Compound, Symmetry, Theory, Remark, Result
monoclinic C8H6O2, P2_1/c, HSE06+D3(BJ), without LO-TO splitting, ω_max(Γ) 3300 cm^-1
triclinic C20H8Br2Mn2O8S2, P-1, rVV10, -, lowest optical phonon frequency at Γ (imaginary shown as negative) 41.95 cm^-1